According to r²SCAN+rVV10, the reaction Hf(NMe2)4 → C8H23HfN4* + H* (by C-H scission; Hf(NMe2)4 = tetrakis(dimethylamido)hafnium) at a full inhibitor layer of ethanethiol (bound by EtSH → C2H5S* + ½ H2; 6.1 per nm²), less one molecule per cell, on clean W(110) surface (A = 1.48 nm² per cell) (remark: the inhibitors move aside, over an unknown barrier) has a Bader charge of the reacting W atom at the transition state of 0.26 e, a Bader charge of the reacting C atom at the transition state of 0.23 e and a Bader charge of the reacting H atom at the transition state of -0.21 e.